Crystal, Symmetry, Case, Method, Surface energy per unit area [J m-2]
Li2Ca4SbAsO2, P4/mmm, (201) slab, r2SCAN+rVV10, 1.06
CoNi2Si6, C2/c, "(100) surface, no spin", DFT-PBEsol, 1.42